According to LAK ΔSCF on r²SCAN geometries, an O atom (neighbours Ga at 1.85 Å (which has 4 O), Ga at 1.86 Å (4 O), In at 2.14 Å (5 O)) in amorphous InGaZnO4 of low density (5.24 g/cm³) (defect-free, quenched sample 7) (remark: not checked against measurements; a learned potential made the glass) has an O 1s binding energy relative to the average for oxygen in the defect-free film of 0.27 eV.
At the r²SCAN ΔSCF level, an O atom (bonded to 2 Hf at 2.11 to 2.27 Å and 2 Zr at 2.19 to 2.23 Å; 2.6 Å from the defect's centre; 4.1 Å into the orthorhombic Hf0.5Zr0.5O2 from the electrode's outer plane that the polarization points away from) at interstitial H (2.2 Å into the orthorhombic Hf0.5Zr0.5O2 from the electrode's outer plane that the polarization points away from) in a stack of TiN(111)/o-Hf₀.₅Zr₀.₅O₂/TiN(111) capacitor with 5.6 excess O atoms/nm² (remark: atoms' shifts narrowly missed their lab check; one small model of the interface; the oxide has a head-to-head domain wall) shows a change in the same atom's O 1s binding energy on introducing the defect of -0.16 eV.
According to HSE06 ΔSCF on r²SCAN+rVV10 geometries, an O atom (in C2H8HfInO3; bonded to H and Hf; accepting an H bond from O) of the adsorbed product of the step Hf-O-H* + InMe3 → Hf-O-InMe2* + CH4 (earlier: HfCl4 binds at O-H and loses Cl as HCl, then H2O replaces the grafted group's Cl with OH, releasing HCl (three times)) on α-cristobalite SiO₂(101) with 4.9 Q³ silanols/nm² (coverage 0.61 per nm²) (remark: not checked against measurements; the product may have lower forms) has an O 1s core-level shift with respect to O bound to 2 H atoms in gaseous H₂O of -2.24 eV.
According to LAK ΔSCF on r²SCAN geometries, an O atom (neighbours In at 2.10 Å (which has 6 O), In at 2.12 Å (6 O), In at 2.17 Å (6 O), In at 2.21 Å (5 O)) in amorphous In2O3 (defect-free, quenched sample 1) (remark: not checked against measurements; a learned potential made the glass) has an O 1s binding energy relative to the average for oxygen in the defect-free film of 0.50 eV.
According to HSE06 ΔSCF on r²SCAN+rVV10 geometries, an O atom (in C2H6AlO; bonded to H and Al; accepting an H bond from O) of the adsorbed product of the step O-AlEt2* + H2O → O-AlEt(OH)* + C2H6 (earlier: AlEt3 monomer binds at O-H and loses Et as C2H6) on hydroxylated α-Al2O3(0001), with 15.3 bridging OH per nm² (coverage 0.73 per nm²) (remark: not checked against measurements; the product may have lower forms) has an O 1s core-level shift with respect to O bound to 2 H atoms in gaseous H₂O of -4.09 eV.
According to r²SCAN ΔSCF, an O atom (neighbours Zn at 1.97 Å (which has 4 O), Zn at 2.03 Å (4 O), In at 2.14 Å (5 O), In at 2.19 Å (5 O)) in amorphous In-Ga-Zn oxide (In:Ga:Zn = 5:1:3) (defect-free, quenched sample 3) (remark: not checked against measurements; a learned potential made the glass) has an O 1s binding energy relative to the average for oxygen in the defect-free film of 0.09 eV.
According to PBEsol ΔSCF on r²SCAN+rVV10 geometries, an O atom (in C2HF3O2; bonded to H and C) of reacted CF3COOH (inserted into a surface Si-Si bond) on Si(100)-(2×1):Cl with Cl–Si–Si–Cl dimers (coverage 0.85 per nm²) (remark: not checked against measurements; other products may be lower) has an O 1s core-electron binding energy shift (ΔCEBE) relative to the O with bonded neighbours H and C in CF₃COOH vapour of -2.67 eV.
According to HSE06 ΔSCF on r²SCAN+rVV10 geometries, an O atom (in C4H10O3P; bonded to H and P; donating an H bond to O) of reacted BuPO3H2 (split into C4H10O3P (on Hf) and H (on O)) on hydroxylated (-111) face of monoclinic-phase HfO₂ bearing 2.3 terminal and 2.3 bridging OH groups per square nanometer (coverage 0.76 per nm²) (remark: not checked against measurements; other products may be lower) has a core-level O 1s binding-energy shift (relative to O bonded to H and P in gaseous BuPO3H2) of -1.66 eV.
According to HSE06 ΔSCF, an O atom (bonded to 2 Al at 1.76 to 1.78 Å with an angle of 126°; 1.0 Å into the amorphous Al2O3 from the interface) in a stack of a-Al₂O₃/(-201) β-Ga₂O₃ heterostructure (remark: atoms' shifts narrowly missed their lab check; one small model of the interface; the glass has partly ordered; includes this model's interface dipole) has a ΔEB(O 1s) relative to the average inside β-Ga₂O₃ of -0.20 eV.
At the HSE06 ΔSCF level, an added O atom (bonded to 1 H at 1.05 Å and 1 Si at 1.57 Å with an angle of 119°; 2.8 Å into the amorphous SiO2 from the interface) at a Si dangling bond (backed by three O) with added O (charge -1; 3.0 Å into the amorphous SiO2 from the interface) in a stack of SiO2 on Si(001) (remark: atoms' shifts narrowly missed their lab check; one small model of the interface; a bond of the stack has broken) shows an O 1s BE shift (reference: mean peak position inside the amorphous SiO₂, defect absent) of -2.50 eV.
According to PBEsol ΔSCF on r²SCAN geometries, S on O's site in wurtzite ZnO (P63mc) (charge 0, atom: O with 4 Zn at 1.98 Å, 5.2 Å from the defect) (remark: such values missed their lab check) has a ΔBE(O 1s) vs. defect-free bulk of 0.01 eV.
According to HSE06 ΔSCF, an O atom (bonded to 3 Hf at 1.99 to 2.61 Å and 1 Ag at 2.35 Å; bonded to the added Ag; 1.2 Å into the amorphous HfO2 from the interface) at interstitial Ag (charge +1; 0.5 Å into the amorphous In3GaZn2O8 from the interface) in a stack of bilayer of a-HfO₂ on top of a-In₃GaZn₂O₈ (remark: atoms' shifts narrowly missed their lab check; one small model of the interface; includes a wider rearrangement of the stack; atoms move off their sites) has a change in the same atom's O 1s binding energy on introducing the defect of 0.34 eV.